PBEsol run on CsCuO (#139) finished: energy of formation = -1.0 eV per atom
PBEsol run on chalcopyrite Ga₀.₅Al₀.₅As, (110) surface, 18.0 Å film finished: calculated smallest direct gap = 1.290 eV
HISS run on Sc2InN, (10-10) film, about 14 Å thick (on the ordered crystal's own axes), with Al for the outermost In finished: density of states within about 0.2 eV of the Fermi level = 0.470 states/eV per atom
DSH run on Rb₂KCoH₆ (#225) finished: calculated widest gap near the Fermi level = 7.111 eV, calculated gap between filled and empty levels = 7.111 eV
r²SCAN run on Ba₂AgGa₄Ge₃ (#115) finished: lattice constant a = 4.695 Å, lattice constant c = 10.41 Å
r²SCAN run on ordered Hf₁.₅Ti₁.₅Al (#47), substitutional Sn impurity at the Al site (Sn(Al)), 1 in 8 finished: substitution energy = 0.0 eV
HSEsol run on MoZn₃ (#194), (0001) surface, 15.5 Å film (remark: doubtful: it includes the strain energy of another functional's geometry) finished: surface energy = 2.1 J/m²
rev-vdW-DF2 run on HfZr₂Se₃TeS₂ (#8) finished: energy of formation = -1.4 eV per atom
optB88-vdW run on PdPtNi₂Ge₂ (#99), substitutional Si impurity at the Ge site (Si(Ge)) (next to 4 Ni, 1 Pd and 4 Pt), 1 in 8 (remark: doubtful: it includes the strain energy of another functional's geometry) finished: substitution energy = -0.7 eV
optB88-vdW run on VRu₂Si (#123) finished: largest spin moment on one atom = 0.773 μB
r²SCAN run on ordered Ba₂Sr₀.₇₅Ca₀.₂₅NBi (#139) finished: density = 5.956 g/cm³, mean distance to the nearest neighbour = 2.896 Å, lattice constant a = 11.07 Å, lattice constant c = 10.44 Å, mean distance from Sr to its 2 nearest neighbours = 2.659 Å, mean distance from Ca to its 2 nearest neighbours = 2.462 Å
r²SCAN run on SrCuW₂O₈ (#2), substitutional Ba impurity at the Sr site (Ba(Sr)), 1 in 4 finished: net spin moment of the cell = 4 μB, largest spin moment on one atom = 0.682 μB